Calculated properties

## Au3Cu2BiIn2Sn (P3m1)
PET-OMAD-S (machine-learned potential) results
remark: doubtful: the cell and its end members may not have kept one structure
energy of mixing from Au3Bi3In2Sn and Au3Cu3In2Sn in the P3m1 structure: 13.04 meV/atom